Task: estimate the HSE06 result for a F dopant on a S site (FS) in tetragonal NaInSnS4 (I-4) (remark: further charges may be stable).
Answer: transition level (+/−) above E_v 2.21 eV and transition level (+/−) below E_c 0.96 eV